Calculated properties

tetragonal Pd₉CuSn₂ (P4/mmm), uniaxial strain ε = +2% along [110] by DFT (PBEsol) → DOS within ~0.4 eV of E_F 0.790 states/eV per atom, strain energy 1.973 meV/atom, uniaxial stress (+ tensile, − compressive) 2.109 GPa
V2TiMoS8 (Pmm2) by DFT-LDA → DOS within ~0.4 eV of E_F 0.553 states/eV per atom, spin polarisation of the electronic states near the Fermi level 10.38 %, maximum site-projected spin moment 0.790 μB
hexagonal Ru₃GaGe₂ (P6/mmm), P6/mmm chemical order, 60% hetero-pairs by r2SCAN meta-GGA → DOS within ~0.4 eV of E_F 0.962 states/eV per atom
orthorhombic ZrSnTe₁₀ (Amm2), at 2 gigapascals by MS-B86bl → DOS within ~0.4 eV of E_F 0.375 states/eV per atom
tetragonal CoNi₁₂Au₃ (P4/mmm) by vdW-DF2 → DOS within ~0.4 eV of E_F 1.643 states/eV per atom, spin polarisation of the electronic states near the Fermi level -59.67 %, maximum site-projected spin moment 1.812 μB
monoclinic Ni₃Ag₆InSb (Cm), +1% strain along [010], no Poisson relaxation by DFT (PBEsol) → DOS within ~0.4 eV of E_F 0.533 states/eV per atom, strain energy 0.748 meV/atom, uniaxial stress (+ tensile, − compressive) 1.414 GPa
cubic Ti₃NbAl₁₂ (Im3̄m) by rev-vdW-DF2 → DOS within ~0.4 eV of E_F 0.585 states/eV per atom
tetragonal Ba₂CaCu₂Tl₂O₈ (I4/mmm), at 12 gigapascals by r2SCAN+rVV10 → DOS within ~0.4 eV of E_F 0.145 states/eV per atom